Simulation summary

Crystal, Space group, Functional, Remark, Result
Sn2(OH)2Cl6·5H2O, C2/c, r2SCAN+rVV10, -, NN O–H separation 0.97 Å; NN Sn–O separation 2.08 Å; NN H–Cl separation 2.31 Å; NN Sn–Cl separation 2.37 Å
C13H13N3O3, P21, r2SCAN+rVV10, -, number of 2p electrons per carbon atom in filled states 2.7; centroid of the occupied C 2p PDOS (E_VBM = 0) -4.81 eV; number of 1s electrons per hydrogen atom in filled states 0.6; centroid of the occupied H 1s PDOS (E_VBM = 0) -6.15 eV; number of 2p electrons per oxygen atom in filled states 4.7; centroid of the occupied O 2p PDOS (E_VBM = 0) -3.47 eV
Ir5RhB4, C2/m, r²SCAN, -, unscreened free-carrier plasma energy ħω_p 6.29 eV; minimum unscreened plasma energy over polarizations 5.44 eV; −ε′/ε″ (633 nm) 0.10; opaque-surface solar absorptance α_sol 36 %; daylight transmission at 10 nm thickness 29 %; width of the hyperbolic region 0.00 eV
InK2Rb3Br6, C2/m, r2SCAN+rVV10, -, C46 -3.5 GPa
Ni9Ti2Hf, P4/mmm, r²SCAN, "metallic, and in good metals electrons carry most of the heat", bulk modulus divided by modulus of rigidity 2.03; speed of longitudinal sound waves 6.05 km/s; transverse wave speed c_T 3.30 km/s; v_m 3.68 km/s; Θ_D 481 K; minimum lattice thermal conductivity κ_min 1.4 W/m-K
GaZnPd6Ba2, C2/m, r²SCAN, -, real dielectric function ε_1(633 nm) 5.7; imaginary part of the dielectric constant at a wavelength of 633 nm 19
nickel gallate, R3m, r2SCAN+U, -, shear modulus of elasticity 70.7 GPa; tensile modulus 190 GPa; Poisson's coefficient ν 0.34; crystal density 6.08 g cm⁻³; bulk modulus 200 GPa; A^U 1.4
Ce3PbCs3Te8, R-3m, HSE, -, computed band gap in one spin channel 2.44 eV
Nb2SiC, P63/mmc, r²SCAN, -, V_zz(C) -0.08 ×10²¹ V/m²; η_Q(C) 0.00
BiMnO5P, P21/c, r2SCAN+U, -, bulk modulus divided by modulus of rigidity 1.98; speed of longitudinal sound waves 4.81 km/s; transverse wave speed c_T 2.64 km/s; v_m 2.94 km/s; Θ_D 368 K; minimum lattice thermal conductivity κ_min 0.99 W/m-K
Ta6Nb5W, Immm, r²SCAN, -, real dielectric function ε_1(633 nm) -2.4; imaginary part of the dielectric constant at a wavelength of 633 nm 12
KAmS2O8, P-1, HSE, -, computed band gap 3.44 eV
C11H10N2O5, P-1, r2SCAN+rVV10 shifted to the HSE06 gap, -, direct-transition absorption onset at α = 1 × 10⁴ cm⁻¹ 3.63 eV; computed E_onset − E_g 0.07 eV; direct-transition absorption onset at α = 10 × 10⁴ cm⁻¹ 4.24 eV; α at 589 nm (direct transitions only) 0.00 per μm; η_max of an ideal 0.5 μm thick solar cell (direct transitions only) 0.7 %
V12WSi3, Pmmm, r²SCAN, -, 3d-projected local density of states at the Fermi level per eV per vanadium atom 1.07; 5d-projected local density of states at the Fermi level per eV per tungsten atom 0.21; 3p-projected local density of states at the Fermi level per eV per silicon atom 0.12
In2Te2S, Imm2, r2SCAN with spin–orbit coupling, -, r2SCAN+SOC band gap 1.31 eV
C26H26Br2N4O2, P-1, r2SCAN+rVV10, -, m_e*[100] 0.83 m₀; m_e* at 5° from b 15 m₀
MgScY, I4mm, r²SCAN, -, number of 4d electrons per yttrium atom in filled states 2.4; Y 4d-band center vs. E_F (occupied states) -0.98 eV; number of 3d electrons per scandium atom in filled states 1.9; Sc 3d-band center vs. E_F (occupied states) -0.81 eV
C9H10N4O3, P-1, r2SCAN+rVV10, -, formation energy from the elements -0.24 eV/atom
MgAu2F8, I-4, r²SCAN, -, ⟨q_Bader⟩(Mg) 1.82 e; ⟨q_Bader⟩(Au) 1.56 e; ⟨q_Bader⟩(F) -0.62 e
ZnN2H4Te, P21, r2SCAN+rVV10, -, distance to the convex hull 134 meV/atom; cohesion energy 3.14 eV/atom; crystal density 3.66 g cm⁻³; heat of formation with spin-orbit effects included -0.244 eV/atom
C22H10F6, P21/c, r2SCAN+rVV10, -, average volume per atom 10.1 Å^3/atom
Ga2Ru3Y, P6/mmm, r²SCAN, -, computed band gap 0.00 eV
RhK2Te3O12, R-3m, r²SCAN, -, distance to the convex hull 0.0 meV/atom; cohesion energy 3.91 eV/atom; crystal density 4.91 g cm⁻³; heat of formation with spin-orbit effects included -1.234 eV/atom
NiFe3Y2, R-3m, r2SCAN with spin–orbit coupling, -, μ₀M_spin 0.75 T
C12H16O7, P-1, HSE, -, computed min. direct gap 5.15 eV; computed band gap with SOC 5.12 eV
Y3ZrPt12, P4/mmm, r²SCAN, -, 400–700 nm absorption cross section per volume of a sphere in water in the small-particle limit 7.6 μm²/μm³; 700–1350 nm absorption cross section per volume of a sphere in water in the small-particle limit 3.7 μm²/μm³
CoP4O12, P-1, r2SCAN+U, -, average volume of cobalt atoms by Bader partitioning 7.4 Å3; average volume of phosphorus atoms by Bader partitioning 2.9 Å3; average volume of oxygen atoms by Bader partitioning 15.7 Å3
IrCaF5, C2/c, r²SCAN, -, crystal density 5.15 g cm⁻³
AlIrZr2, P21/m, r²SCAN, -, C44 77.0 GPa; C55 46.0 GPa; C66 79.6 GPa; C15 18.9 GPa; C25 3.1 GPa; C35 -3.7 GPa
Al11RuSr, C2/m, r²SCAN, -, C11 173 GPa; C12 53.7 GPa; C13 58.1 GPa; C22 181 GPa; C23 62.0 GPa; C33 111 GPa
BiIn2O5, C2/c, r²SCAN, -, slope of ln(magnetic moment) vs. ln(volume) 5.51; bulk modulus 138 GPa
CuSr2, Pnma, r2SCAN+rVV10, -, ⟨q_Bader⟩(Sr) 0.75 e; ⟨q_Bader⟩(Cu) -1.50 e